Calculated properties

[OFR2] Na2RuBr6 (Fm-3m): theoretical energy band gap = 0.0 eV
[MACE-MPA-0 (machine-learned potential)] monoclinic CdHg₅Se₂Te₄ (Cm), at 2 GPa: atomic volume = 33 Å^3/atom
[r2SCAN+D3(BJ)-ATM] cubic Zn₆TiO₈ (Fm3̄m), +1.5% uniaxial strain along [111]: orientationally averaged electronic relative permittivity εr,∞ = 4.715, long-wavelength index of refraction (isotropic average) = 2.171, double refraction (ne − no) = 0.015
[DFT-PBEsol] Cu5Sn (R32): density of electronic states g(E) within roughly 0.2 eV on either side of the Fermi level = 0.285 states/eV per atom
[DFT-HSE06] tetragonal SnAgIn (P4/nmm): density of electronic states g(E) within roughly 0.2 eV on either side of the Fermi level = 0.339 states/eV per atom
[SCAN0] hexagonal RbZnSb (P6̄m2): theoretical Eg (direct) = 1.866 eV
[PET-OMAD-S (machine-learned potential)] tetragonal La₂AsTe (P4/mmm): atomic volume = 31 Å^3/atom
[DFT-PBEsol] rock salt ZnO, -0.5% uniaxial strain along [111]: softest optical mode frequency at q = 0 (negative if unstable) = 236.7 cm^-1, orientationally averaged electronic relative permittivity εr,∞ = 5.411, long-wavelength index of refraction (isotropic average) = 2.326, double refraction (ne − no) = -0.004 [expt.: unstrained ZnO (P63mc): refractive index = 2.008 (298 K); unstrained ZnO (wurtzite, P63mc): electronic permittivity = 3.75; unstrained ZnO (zincite, P63mc): size of the birefringence = 0.016 (at 589 nm, natural crystal, 99.63% ZnO)]
[RS-DDH] tetragonal HfSiO₄ (I4₁/amd), +1% biaxial strain in the (100) plane: theoretical Eg (direct) = 8.413 eV
[DFT (LDA)] hexagonal NbPtSi (P6₃mc), on the lattice of HfPtSi: density of electronic states g(E) within roughly 0.2 eV on either side of the Fermi level = 0.959 states/eV per atom
[HSEsol] tetragonal ZrTi₂AlB (P4/mmm): incompressibility = 142 GPa
[DFT-PBEsol] zeta′-Au₅Sn, at 10 GPa: density of electronic states g(E) within roughly 0.2 eV on either side of the Fermi level = 0.253 states/eV per atom